We ran r2SCAN meta-GGA on the 12 O atoms (those within 4 Å of the defect) at interstitial H (charge -1; as H on metal; nearest metals Zn at 1.6 Å, Ga at 1.8 Å, Ga at 2.7 Å, In at 3.1 Å and Ga at 3.3 Å) in amorphous InGaZnO₄ (remark: not checked against measurements; a learned potential made the glass; usually not the lowest form at this charge; without the cell's charged background, about 0.2 eV higher per unit of positive charge) and found that its initial-state contribution to the mean oxygen 1s binding-energy shift from the same atoms in the absence of the defect is -0.22 eV.